At the LDA level, (B, Li)-codoped rock-salt MgO (1 B and 1 Li replacing Mg, 16 formula units) (T = 0 K, single domain, strain fixed at the zero-stress geometry, most favorable configuration found, SG Cm, pseudocubic a ≤ b ≤ c) (remark: the same calculation in r2SCAN+rVV10 missed its lab check; r2SCAN+rVV10 misses the rise in permittivity seen in real (Be,Mg)O films) shows a directionally averaged static relative permittivity ε_r of 9.59, a static relative permittivity along the a axis of 9.39, a total (electronic + ionic) dielectric constant along b of 9.39 and an ε_c(0) of 9.99.

According to r²SCAN on r²SCAN+rVV10 geometries, a surface Si atom (bonded to 3 Si, and to Mn of the adsorbate; 0.1 Å above the adsorbate-free surface's top heavy atom) beside the adsorbed product of the step Si-H* + MnCp2 → Si-Mn(C5H5)* + CpH on (2×1)-reconstructed Si(100) surface with each dimer atom capped by one H (surface coverage 0.85 nm⁻²) (remark: the product may have lower forms) has a Bader atomic charge q(Si) in the electronic ground state of -0.09 e and a QTAIM charge of Si in the presence of the core hole, including the hole's charge of -1.36 e.